{"formula": "YSc3AlInN6", "sg": "Pmm2", "case": "+1.6% uniaxial strain along [100], other dimensions held", "xc": "PBEsol", "average distance from each atom to its closest neighbor [Å]": 2.240, "minimum first-shell distance around N [Å]": 2.161, "largest N–ligand distance in the first coordination shell [Å]": 2.333}
{"formula": "ZrTi2N3", "sg": "P2/m", "case": "+2.4% uniaxial strain along [010], other dimensions held", "xc": "PBEsol", "average distance from each atom to its closest neighbor [Å]": 2.146, "minimum first-shell distance around Ti [Å]": 2.104, "largest Ti–ligand distance in the first coordination shell [Å]": 2.229}